Calculations on one W atom replacing one Si atom 6.1 Å under the Si-terminated (111) face of CoSi2 with RPBE on rescaled rev-vdW-DF2 geometries (remark: the same calculation in rev-vdW-DF2 missed its lab check on pure metals; the thin clean slab is slightly more stable with its upper planes slid) yield a formation energy of substitutional W on the Si site (referenced to the elemental solids) of 0.80 eV.
With HSE06 on r2SCAN geometries, we obtain for an O atom (bonded to 3 Ga; 3.53 Å from the defect) at an O vacancy (charge +2; the missing O was bonded to 3 Ga; nearest metals Ga at 2.1 Å, Ga at 2.4 Å, Ga at 3.0 Å, Ga at 3.2 Å and Ga at 3.5 Å) in am-Ga2O3 (remark: such values missed their lab check; a learned potential made the glass; the structure isn't a minimum in HSE06; includes a lasting rearrangement of the glass) a ¹⁷O quadrupolar coupling constant C_Q of 6.97 MHz.
With RPBE//PBE0-D3(BJ), we obtain for the gas-phase reaction AlH2(N(CH3)2) → AlH2(CH3NCH2) + H (remark: not checked against measurements) a ΔHr(T = 298 K) of 345.5 kJ mol⁻¹.
Calculations on an O atom (bonded to 3 In and 1 Ga; 3.15 Å from the defect) at an O vacancy holding two H (charge +2; as one H on metal and a hydroxyl; the missing O was bonded to 2 In and 1 Zn; nearest metals In at 2.1 Å, In at 2.1 Å, Zn at 2.6 Å, Zn at 3.6 Å and Zn at 3.6 Å) in a-InGaZnO4 at a low density of 5.53 g/cm³ with r2SCAN (remark: not checked against measurements; a learned potential made the glass; without the cell's charged background, about 0.2 eV higher per unit of positive charge; with the core hole its sign may differ) yield an initial-state ΔBE(O 1s) vs. the O mean in the defect-free film of 0.32 eV and an O 1s BE shift (initial state only, same atom, defective minus pristine) of 0.09 eV.
Calculations on aqueous [Al(C3H7NO2)(OH)(H2O)4]²⁺ (octahedral, singlet, ligand bound by 1 carboxyl O, protonated at amine N; ligand, in any protonation state: L-alaninate) with ωB97M-V/SMD//B3LYP-D4 with no outer waters yield an E_HOMO of -10.789 eV, an E(LUMO) (may correspond to a diffuse state) of 0.371 eV, a ΔE_solv (continuum model) of -897.8 kJ mol⁻¹ and a magnitude of the dipole moment with the center of mass as origin of 14.17 D.
Calculations on the gas-phase ion-pair formation e⁻ + MeCpH → C5H5⁺ (SMILES [C]1=CC=CC1) + CH3⁻ + e⁻ (parent molecule: 1-methylcyclopentadiene) with B2GP-PLYP-D3(BJ)//ωB97X-D3(BJ) (remark: not checked against measurements; a ground state's spin is unsure) yield a 0 K thermochemical limit for the reaction of 12.88 eV.
Calculations on an isolated Ar⁰–Y⁰ atom pair (lowest electronic state found, relative to the separate atoms) with scalar-relativistic CCSD(T) (remark: not checked against measurements) yield an energy relative to the separated atoms at R = 2.4 Å of 1.049 eV, an energy relative to the separated atoms at R = 2.6 Å of 0.577 eV, an energy relative to the separated atoms at R = 2.8 Å of 0.349 eV, an energy relative to the separated atoms at R = 3 Å of 0.227 eV, an energy relative to the separated atoms at R = 3.25 Å of 0.137 eV and an energy relative to the separated atoms at R = 3.5 Å of 0.079 eV.
Calculations on the gas-phase dissociation Si(tBu)F3 → Si(tBu)F2 + F with r2SCAN-D4//ωB97X-D3(BJ) (remark: not checked against measurements) yield a D_0 of 6.85 eV.
With LAK on r2SCAN geometries, we obtain for an O atom (bonded to 1 In, 1 Ga and 1 Zn; 3.89 Å from the defect) at interstitial H (charge +1; as a hydroxyl; nearest metals Zn at 2.5 Å, In at 2.6 Å, Ga at 2.6 Å, In at 2.7 Å and In at 3.0 Å) in amorphous indium gallium zinc oxide with an atomic ratio of In:Ga:Zn = 4:1:1 (remark: such values missed their lab check; a learned potential made the glass) a ¹⁷O quadrupolar coupling constant C_Q of 5.31 MHz.
Calculations on RuCl2(CO)3 adsorbed on the Ru (0001) facet with r2SCAN+rVV10//rev-vdW-DF2 (remark: the same calculation in rev-vdW-DF2 missed its lab check; some starts fell apart, so it may be short-lived) yield an energy of adsorption (negative = exothermic) of -5.38 eV and a formation energy with Ru(s), CH4(g), H2O(g), HCl(g) and H2(g) as reference species of 1.40 eV.
Calculations on an In atom (bonded to 6 O; 3.53 Å from the defect) at interstitial H (charge -1; as a hydroxyl; nearest metals Ga at 2.3 Å, Zn at 2.4 Å, Zn at 2.5 Å, Ga at 2.6 Å and In at 2.8 Å) in amorphous indium gallium zinc oxide with an atomic ratio of In:Ga:Zn = 1:1:2 with r2SCAN (remark: such values missed their lab check, which had only other elements; a learned potential made the glass; metals trap two of the electrons, and in HSE06 such forms are almost never as stable as charge +1; includes a lasting rearrangement of the glass) yield a quadrupole coupling constant C_Q of ¹¹⁵In of 206 MHz and an asymmetry parameter of the nuclear quadrupole interaction of 0.35.
With HISS, we obtain for the complex formed by a zirconium substitutional on hafnium and a vacant oxygen site in monoclinic HfO2 (on the O site with 4 Hf neighbours at a mean 2.20 Å, net spin 1 μB at charge -1 and 0 μB at charge -2) (remark: the spin is unsure; such values missed their lab check) a Franck–Condon relaxation energy in charge state -1 after a vertical transition from charge state -2 of 0.76 eV, a S (q = -1, from the q = -2 geometry) of 20, a ħω_eff, charge state q = -1, along the -1/-2 configuration coordinate of 30 meV, a Franck–Condon relaxation energy in charge state -2 after a vertical transition from charge state -1 of 0.68 eV, a S (q = -2, from the q = -1 geometry) of 17 and a ħω_eff, charge state q = -2, along the -1/-2 configuration coordinate of 29 meV.
Calculations on a 2-atom Mn cluster on Cu(111) (lowest form found, unreacted with the surface) with PBEsol (remark: the same calculation in r2SCAN+rVV10 missed its lab check) yield an Eb = [n E_adatom/slab − E_cluster/slab − (n − 1) E_slab]/n of 0.06 eV, an energy required to detach a single atom from the cluster onto the bare surface as an isolated adatom of 0.11 eV and a binding energy per atom relative to free atoms (positive = bound) of 2.91 eV.
With a collision-limit estimate on ωB97M-V//PBE0-D3(BJ), we obtain for the gas-phase reaction [Ag(NEt2)]2 → 2 Ag(NEt2) (remark: not checked against measurements) an upper-limit estimate of log10(k∞ / s⁻¹) at T = 200 °C of -3.1, an upper-limit estimate of log10(k∞ / s⁻¹) at T = 300 °C of 1.0 and an upper-limit estimate of log10(k∞ / s⁻¹) at T = 400 °C of 3.9.
Calculations on the gas-phase DEA reaction SbFBr2 + e⁻ → SbBr2 + F⁻ with PBE0-D3(BJ)//ωB97X-D3(BJ) (remark: not checked against measurements) yield a 0 K thermochemical limit for the reaction of 1.17 eV.
With rev-vdW-DF2//r2SCAN+rVV10, we obtain for the reaction Zn* + CH3OH(g) → Zn(OCH3)* + H* (on O) at a top Zn atom (originally bonded to 3 O) on adsorbate-free wurtzite ZnO(10-10) (1.34 nm² cell) (remark: not checked against measurements; a state may be metastable) an energy of reaction for ligand uptake of -1.14 eV.
Calculations on MoO2Cl2 adsorbed on a full inhibitor layer of methanethiol (bound by MeSH → CH3S* + ½ H2; 7.8 per nm²), less one molecule per cell, on clean (110) facet of Mo (1.54 nm² cell) with r2SCAN+rVV10 (remark: not checked against measurements; the inhibitors move aside, over an unknown barrier) yield an energy of molecular adsorption, with negative values meaning bound of -2.63 eV.
With HSE06 on r2SCAN+rVV10 geometries, we obtain for zinc-blende-type Al0.75Sc0.25N alloyed with Y at a cation fraction of 4.17% (stress-free, one quasi-random Al34Sc12Y2N48 cell) (remark: this method missed its lab check) a calculated E_gap (counting any defect levels) of 3.93 eV.
With harmonic transition-state theory on rev-vdW-DF2, we obtain for the reaction RhCp(CO)2* + O* → RhCp(CO)* + CO2* on Rh(111) precovered with 5.1 O per nm² (1.57 nm² cell) (remark: this method missed its lab check on clean surfaces' barriers; the barrier may be too high, as the path starts above the reactants' lowest state; may be too fast, as any rise to the separated fragments isn't counted) a log10 of the forward rate constant in site⁻¹ s⁻¹ at 200 °C and unit coverages of -1.6, a log10 of the forward rate constant in site⁻¹ s⁻¹ at 300 °C and unit coverages of 1.0 and a log10 of the forward rate constant in site⁻¹ s⁻¹ at 400 °C and unit coverages of 2.8.
With r2SCAN+rVV10 on rev-vdW-DF2 geometries, we obtain for an ordered monolayer of the alcohol C18H38O (R-OH → RO* + H*, R = octadecyl, H* on a surface anion) on bare anatase TiO2(101) (2.58 molecules per nm², 1 per cell) (remark: not checked against measurements; protons moved, so the layer isn't quite the equation's product) a ΔE_rxn per molecule (vs uncoated surface + gas, negative if favourable) of -2.56 eV.
Calculations on F atom elimination from GaF2(NH2) upon gas-phase electron capture to leave the GaF(NH2)⁻ anion with B2GP-PLYP-D3(BJ)//ωB97X-D3(BJ) (remark: not checked against measurements) yield a 0 K thermochemical limit for the reaction of 3.39 eV.
Calculations on the reaction BC* → B* + C* on Si-terminated TaSi2(10-12) with harmonic transition-state theory on optB88-vdW//rev-vdW-DF2 (remark: the same calculation in rev-vdW-DF2 missed its lab check on barriers) yield a log10(kf/s⁻¹) at 200 °C of -3.5, a log10(kf/s⁻¹) at 300 °C of -0.6 and a log10(kf/s⁻¹) at 400 °C of 1.4.
Calculations on an O atom (bonded to 3 Ga at 1.89 to 1.91 Å) (the higher in coupling of 2 such) in amorphous ternary oxide containing indium and gallium in a mole ratio of 1 to 5 (defect-free, quenched sample 1) with r2SCAN with semicore states (remark: such values missed their lab check; a learned potential made the glass) yield a ¹⁷O quadrupolar coupling constant C_Q of 6.00 MHz.
With a collision-limit estimate on ωB97M(2)//PBE0-D3(BJ), we obtain for the gas-phase reaction MoCl4(OH) → MoCl3(OH) + Cl (remark: not checked against measurements) an upper-limit estimate of log10(k∞ / s⁻¹) at T = 200 °C of -7.2, an upper-limit estimate of log10(k∞ / s⁻¹) at T = 300 °C of -3.0 and an upper-limit estimate of log10(k∞ / s⁻¹) at T = 400 °C of 0.0.
With PBEsol on r2SCAN+rVV10 geometries, we obtain for a wurtzite-phase Al0.67Sc0.33N(0001) layer between two molybdenum (110) contacts held at the same potential (6 cation planes thick, ordered alloy with zigzag chains of the rarer cation, bcc Mo strained to fit the film, abrupt single-domain model) (remark: the same calculation in r2SCAN+rVV10 missed its lab check; the film is so thin that its interfaces distort its middle; includes any change in the interface's bonding) an n-type SBH difference between polarization states (away from minus toward the electrode) of -0.47 eV.
Calculations on the gas-phase ligand exchange SiBr4 + Al(CH3)2Cl → SiBr3Cl + Al(CH3)2Br with r2SCAN-D4//ωB97X-D3(BJ) (remark: not checked against measurements) yield a ΔHr(T = 298 K) of -4.8 kJ mol⁻¹.
Calculations on NiSi [Pnma, #62] (MnP-type structure, axes b < a < c, in compression along [001], other stresses relaxed) with PBEsol (remark: not well converged with the k-mesh, so an early peak may not be real) yield a compressive Cauchy stress at a compressive strain of 8.5% of 7.30 GPa, a compressive Cauchy stress at a compressive strain of 9% of 7.17 GPa, a compressive Cauchy stress at a compressive strain of 10% of 7.52 GPa and a compressive Cauchy stress at a compressive strain of 12% of 9.00 GPa.
Calculations on the band of the antisymmetric deformation of CH3 bonded to Si (12 modes per cell) on amorphous SiO2 with 4.1 Si-CH3 per nm² (1.5 nm² cell) with PBEsol (remark: not checked against measurements; one small patch, and a learned potential made the glass) yield an out-of-plane IR intensity per cell of 9.8 km/mol.
Calculations on gaseous SiH2(iBu) (name: dihydrido(isobutyl)silicon) with B2GP-PLYP-D3(BJ)//ωB97X-D3(BJ) (remark: not checked against measurements) yield a vertical ionisation energy (VIE) of 7.85 eV, an adiabatic IE of 6.74 eV, a vertical electron affinity of 0.52 eV and a negative-ion vertical detachment energy of 1.63 eV.
Calculations on the reaction SiCl2(CH3)2* → SiCl2CH3* + CH3* on W(110) with rev-vdW-DF2 (remark: this method missed its lab check; a lower path, on which other bonds change too, may exist) yield an Ea from the adsorbed reactant of 0.79 eV and a transition-state energy referenced to the vapour-phase reactant of 0.10 eV.
With optB88-vdW on rev-vdW-DF2 geometries, we obtain for an ordered monolayer of the phosphonic acid C2H7O3P (R-PO(OH)2 → RPO3H* + H*, R = ethyl, H* on a surface anion) on bare (111) surface of Cu2O (remark: this kind of calculation missed its lab check; a non-stoichiometric surface may be more stable; at one density or more, not every molecule is bonded to the surface; at one density or more, protons moved, so the layer isn't quite the equation's product; at one density or more, includes a rearrangement of the surface) an energetically most favourable coverage on a per-molecule basis, of 3.23 and 4.84 of 3.23 molecules/nm².
With LDA, we obtain for Hf-doped SrTiO3 perovskite (5 Hf replacing Ti per 8 f.u.) (one quasi-random cell, stress-free, space group P1, pseudocubic axes a ≤ b ≤ c, single domain at 0 K and fixed strain) (remark: the same calculation in r2SCAN+rVV10 missed its lab check; the cell is polar, so this may be a frozen ferroelectric's response; omits the quantum motion that keeps real SrTiO3 non-polar) a smallest principal value of the zero-frequency dielectric tensor of 39.1, a second-largest principal static dielectric constant of 41.8 and an ε_static (largest eigenvalue) of 59.5.